Within DFT (r2SCAN), BaRh2Zn in R3m is found to have an enthalpy of formation of -0.32 eV atom⁻¹.
Within DFT (r2SCAN), Sr2Cu4Ga3Sn in P-4m2 is found to have an enthalpy of formation of -0.32 eV atom⁻¹.
Within r2SCAN+rVV10, C16H18N2S2 in P21/c is found to have an enthalpy of formation of -0.01 eV atom⁻¹.
NiRh5Se8 in F-43m was studied in DFT (r2SCAN), where its enthalpy of formation equals -0.46 eV atom⁻¹.
Within DFT (r2SCAN), YSc5 in R32 is found to have an enthalpy of formation of 0.03 eV atom⁻¹.
LiSCN in Pnma was studied in DFT (r2SCAN), where its enthalpy of formation equals -0.45 eV atom⁻¹.
Within DFT (r2SCAN), La3Ni4Cu2 in C2/m is found to have an enthalpy of formation of -0.23 eV atom⁻¹.
Within r2SCAN+U+rVV10, NiIBr in P63mc is found to have an enthalpy of formation of -0.45 eV atom⁻¹.